DFT results

formula  space group  system  theory  computed band gap [eV]
BiIn2LaO6  Pmn2_1  (010)-plane biaxial strain: -0.5%  HSE06  4.09